Simulation summary

Cu2BS3 (100) surface [Cmc21] / DFT-r2SCAN / surface energy γ 0.39 J/m^2
Zr5Sn2C3 [R-3m] / the Boltzmann equation for a metal (on r2SCAN's electron-phonon coupling, with PBEsol's spin-orbit correction) / conduction-electron mean free path at 300 K calculated with r2SCAN plus any correction for spin-orbit interaction 10.9 nm / intrinsic (phonon-limited) resistivity ρe-ph at T = 300 K (r²SCAN plus SOC correction, if any) 17.49 μΩ·cm / ρ(300 K) for 8 nm × 8 nm wire (r2SCAN, SOC-corrected where applicable) 26.5 μΩ·cm / r2SCAN Drude scattering time τ of electrons at 300 K, including any SOC correction 14.6 fs / electrical resistivity anisotropy ratio (max/min) 3.31 / phonon-limited resistivity along the most conductive direction at 300 K 13.42 μΩ·cm
Ni4TiGeO8 [F-43m] / harmonic phonons (r2SCAN+U, with PBEsol+U's Born charges) / softest zone-centre optic mode frequency (r²SCAN+U, negative when imaginary) 163 cm⁻¹ / mean phonon wavenumber at the r²SCAN+U level 377 cm⁻¹ / zero-point energy (r2SCAN+U) 70.1 meV atom⁻¹ / maximum phonon frequency (r2SCAN+U) 787 cm⁻¹ / harmonic CV per unit volume at 298 K from r2SCAN with a Hubbard U correction 3.049 MJ/(m³·K)
La5Bi4Se [Immm] / DFT-PBEsol / density 7.94 g/cm3 / decomposition energy (negative if stable) 15 meV atom⁻¹ / density of states at the Fermi level 0.32 per eV per atom
HfMoSi (110) surface [Pnma] / r2SCAN+rVV10 / surface energy γ 2.91 J/m^2
Sr3Al2Ge4 [C2/m] / DFT-r2SCAN / ΔHf -0.59 eV atom⁻¹
Fe5(PO4)4 [P-1] / DFT-r2SCAN / bulk elastic modulus 92 GPa
BaIn (150) surface [Cmcm] / r2SCAN+rVV10 (remark: perhaps lowered by a distortion) / surface energy γ 0.56 J/m^2